[hybrid DFT (HSE06)] CrZn2S4 (Fmm2): total magnetic moment per atom = 0.29 μ_B/atom
[DFT (r2SCAN)] Hg2Sr3P4 (C2/m), lattice fixed to that of Sr3Zn2P4: G_VRH = 39.10 GPa, VRH Young's modulus = 100.5 GPa, ν_VRH = 0.285, polycrystalline P-wave velocity = 4.526 km/s, isotropic aggregate VS = 2.483 km/s, Debye temperature from elastic wave velocities = 290.1 K
[DFT-PBEsol] Ba2SrRu3O9 (R-3m), at 6 GPa: calculated E_gap = 0.00 eV
[r2SCAN+D3(BJ)] C2Cl4N3P (Cmcm): cell length a = 7.014 Å, b lattice parameter = 12.80 Å, c-axis length = 8.615 Å, D_calc = 2.051 g/cc, average nearest-neighbor distance ⟨dNN⟩ = 1.560 Å, shortest Cl–neighbor distance in the first coordination shell = 1.740 Å